First-principles data

LiMgRh<sub>3</sub>Zn (space group P-6) was studied in r2SCAN, where its mass density equals 8.12 g/cm^3, its E<sub>hull</sub> (compound itself excluded from the hull) equals 70 meV per atom, its crystal binding energy relative to isolated atoms equals 3.81 eV atom⁻¹ and its D(E<sub>F</sub>) equals 0.36 per eV per atom. Within r2SCAN, Mg<sub>2</sub>RhSi (space group F-43m) is found to have a mass density of 5.02 g/cm^3, an E<sub>hull</sub> (compound itself excluded from the hull) of 261 meV per atom, a crystal binding energy relative to isolated atoms of 3.71 eV atom⁻¹ and a D(E<sub>F</sub>) of 0.31 per eV per atom. Within r²SCAN+rVV10, SrY<sub>4</sub>As<sub>4</sub> (space group I4/mmm) is found to have a mass density of 4.95 g/cm^3, an E<sub>hull</sub> (compound itself excluded from the hull) of 37 meV per atom, a crystal binding energy relative to isolated atoms of 5.10 eV atom⁻¹ and a D(E<sub>F</sub>) of 0.25 per eV per atom. Within r2SCAN, Li<sub>3</sub>YBi<sub>2</sub> (space group P-3m1) is found to have a mass density of 6.44 g/cm^3, an E<sub>hull</sub> (compound itself excluded from the hull) of -14 meV per atom, a crystal binding energy relative to isolated atoms of 3.05 eV atom⁻¹ and a D(E<sub>F</sub>) of 0.02 per eV per atom. Within r2SCAN, ScMg<sub>2</sub>Al (space group P4/mmm) is found to have a mass density of 2.44 g/cm^3, an E<sub>hull</sub> (compound itself excluded from the hull) of 39 meV per atom, a crystal binding energy relative to isolated atoms of 2.96 eV atom⁻¹ and a D(E<sub>F</sub>) of 0.53 per eV per atom. Within r2SCAN, KP<sub>2</sub>N<sub>3</sub>F<sub>2</sub> (space group P31m) is found to have a mass density of 2.77 g/cm^3, an E<sub>hull</sub> (compound itself excluded from the hull) of -26 meV per atom and a crystal binding energy relative to isolated atoms of 4.48 eV atom⁻¹. yttrium oxytelluride (space group I4/mmm) was studied in r2SCAN, where its mass density equals 5.84 g/cm^3 and its crystal binding energy relative to isolated atoms equals 6.49 eV atom⁻¹. Within r2SCAN, PbGa<sub>2</sub>S<sub>4</sub> (space group Cccm) is found to have a mass density of 4.78 g/cm^3, an E<sub>hull</sub> (compound itself excluded from the hull) of 17 meV per atom and a crystal binding energy relative to isolated atoms of 3.70 eV atom⁻¹. In the lab, PbGa2S4 (orthorhombic, Fddd) shows a density of 4.94 g/cm³ (X-ray density, X-ray diffraction). Mg<sub>3</sub>Ti<sub>2</sub>B<sub>2</sub>O<sub>4</sub> (space group R-3m) was studied in r2SCAN, where its mass density equals 4.19 g/cm^3, its crystal binding energy relative to isolated atoms equals 5.88 eV atom⁻¹ and its D(E<sub>F</sub>) equals 0.145 per eV per atom. Within r2SCAN, CaBeB<sub>2</sub>O<sub>5</sub> (space group I-4) is found to have a mass density of 1.98 g/cm^3, an E<sub>hull</sub> (compound itself excluded from the hull) of 249 meV per atom and a crystal binding energy relative to isolated atoms of 6.30 eV atom⁻¹. Ir2FeAl (space group Fm-3m) was studied in r2SCAN, where its mass density equals 14.34 g/cm^3, its crystal binding energy relative to isolated atoms equals 6.24 eV atom⁻¹ and its D(E<sub>F</sub>) equals 0.50 per eV per atom. PtS2 (space group Pnnm) was studied in r2SCAN, where its mass density equals 7.97 g/cm^3, its E<sub>hull</sub> (compound itself excluded from the hull) equals 249 meV per atom, its crystal binding energy relative to isolated atoms equals 4.06 eV atom⁻¹ and its D(E<sub>F</sub>) equals 0.35 per eV per atom. Experiment gives PtS2 (P-3m1) a density of 7.66 g/cm³ (298 K) and a cohesive energy of 4.25 eV per atom (heats of formation). Within r2SCAN, Tc<sub>3</sub>BeAlSi<sub>4</sub> (space group Imm2) is found to have a mass density of 6.50 g/cm^3, an E<sub>hull</sub> (compound itself excluded from the hull) of -8 meV per atom and a crystal binding energy relative to isolated atoms of 5.56 eV atom⁻¹. alpha-cuprous aluminum chloride was studied in r²SCAN+D4, where its mass density equals 2.71 g/cm^3. Li2CdGeSe4 (space group Pmn21) was studied in r2SCAN, where its mass density equals 4.32 g/cm^3, its E<sub>hull</sub> (compound itself excluded from the hull) equals -22 meV per atom and its crystal binding energy relative to isolated atoms equals 3.17 eV atom⁻¹. Experiment gives Li2CdGeSe4 (orthorhombic) a density of 4.357 g/cm³ (X-ray density). NaTl2PO4 (space group P21/m) was studied in r2SCAN, where its mass density equals 6.67 g/cm^3, its E<sub>hull</sub> (compound itself excluded from the hull) equals 17 meV per atom and its crystal binding energy relative to isolated atoms equals 4.39 eV atom⁻¹.